Calculated properties

LDA gives AgKN2S6 [R3m] (remark: doubtful: it includes the strain energy of another functional's geometry) a KNS3–AgNS3 mixing energy (R3m endmembers as reference) of 20.33 meV atom⁻¹.